* an O vacancy with added NH near the interface of amorphous SiO2 on amorphous InGaZnO4 (model 2), 1.3 Å into the amorphous InGaZnO4 from interface 2: r2SCAN (remark: one site in one model; one charge is only metastable; the glass itself may hold the carrier; the passivant doesn't stay bonded at the defect; the defect moves or rebonds away from this site; includes a wider rearrangement of the stack; an unsure charge correction; the same calculation in HSE06 missed its lab check) ε(+5/+4) − E_VBM, a-InGaZnO₄ 2.38 eV